| Crystal | Space group | Theory | Remark | Result |
|---|---|---|---|---|
| cubic BiPtTh | F-43m, #216 | DFT-PBEsol | - | formation energy -0.82 eV per atom |
| triclinic LuNaKF5 | P-1, #2 | hybrid DFT (HSE06) | - | calculated least direct gap 8.70 eV |
| monoclinic GaLuF6 | P21/c, #14 | DFT (r2SCAN) | - | static dielectric constant 6.0 |
| Li3FeF6 | R3 | r2SCAN+U | the magnetic order is undecided | largest atomic moment 4.07 μB; magnetisation 0.00 T; lead of parallel spins over the best other order 0.0 meV per magnetic atom |